HfZr2O (#52) | r²SCAN | CIELAB lightness: 77 | a* (CIELAB colour): -2 | CIELAB yellow-blue coordinate b*: 3 | CIELAB chroma: 3